Calculated properties

The B vacancy (VB) in B₆HfO₁₈Sr₇ (#148) was studied in r2SCAN with HSE06 band edges (remark: further charges may be stable), where its number of unpaired electrons in the +2 charge state equals 1, its number of unpaired electrons in the +1 charge state equals 0.00, its number of unpaired electrons in the 0 charge state equals 1, its number of unpaired electrons in the -1 charge state equals 0.00 and its number of unpaired electrons in the -3 charge state equals 0.00.
Within r2SCAN with HSE06 band edges, a Cr substitutional on Zn (CrZn) in defect chalcopyrite zinc thiogallate (#82) is found to have a number of unpaired electrons in the +2 charge state of 2, a number of unpaired electrons in the +1 charge state of 3, a number of unpaired electrons in the 0 charge state of 4 and a number of unpaired electrons in the -1 charge state of 5.
Mg on Y's site in Sr6Y2Al4O15 (C2) was studied in r2SCAN with HSE06 band edges, where its number of unpaired electrons in the +1 charge state equals 0.00, its number of unpaired electrons in the 0 charge state equals 1 and its number of unpaired electrons in the -1 charge state equals 0.00.
An Al substitutional on Ti (AlTi) in Ba₂O₈Si₂Ti (#100) was studied in r2SCAN with HSE06 band edges (remark: further charges may be stable), where its number of unpaired electrons in the +3 charge state equals 0.00, its number of unpaired electrons in the +2 charge state equals 1, its number of unpaired electrons in the 0 charge state equals 1 and its number of unpaired electrons in the -1 charge state equals 0.00.
Within r2SCAN with HSE06 band edges, C on O's site in Al3O3N (R-3m) (remark: further charges may be stable) is found to have a number of unpaired electrons in the -2 charge state of 0.00.
Within r2SCAN with HSE06 band edges, a P interstitial defect (Pᵢ) in zinc-blende GeSi is found to have a number of unpaired electrons in the +1 charge state of 0.00, a number of unpaired electrons in the 0 charge state of 1 and a number of unpaired electrons in the -1 charge state of 0.00.
Within r2SCAN+rVV10 with HSE06 band edges, a La substitutional on Sr (LaSr) in CaP₂Sr₂ (#72) (remark: further charges may be stable) is found to have a number of unpaired electrons in the +1 charge state of 0.00 and a number of unpaired electrons in the 0 charge state of 1.
Si vacancy in Lu2Si2O7 (C2/m) was studied in r2SCAN with HSE06 band edges, where its number of unpaired electrons in the -4 charge state equals 0.00.
Within r2SCAN with HSE06 band edges, an O interstitial (Oᵢ) in benitoite-type KMgO₉P₃ (remark: further charges may be stable) is found to have a number of unpaired electrons in the 0 charge state of 0.00, a number of unpaired electrons in the -1 charge state of 1 and a number of unpaired electrons in the -2 charge state of 0.00.
Within r2SCAN with HSE06 band edges, a Co interstitial defect (Coᵢ) in w-aluminum nitride (remark: further charges may be stable) is found to have a number of unpaired electrons in the +3 charge state of 0.00, a number of unpaired electrons in the +1 charge state of 2, a number of unpaired electrons in the 0 charge state of 1 and a number of unpaired electrons in the -1 charge state of 0.00.
Within r2SCAN with HSE06 band edges, the Ca vacancy (VCa) in spurrite (CCa₅O₁₁Si₂) (Wyckoff 4e, x = 0.33, y = 0.01, z = 0.13) (remark: further charges may be stable) is found to have a number of unpaired electrons in the -1 charge state of 1 and a number of unpaired electrons in the -2 charge state of 0.00.
A Cl substitutional on O (ClO) in GeO₄Si (#152) (6c (0.13, 0.72, 0.79)) was studied in r2SCAN with HSE06 band edges, where its number of unpaired electrons in the +1 charge state equals 0.00, its number of unpaired electrons in the 0 charge state equals 1 and its number of unpaired electrons in the -1 charge state equals 0.00.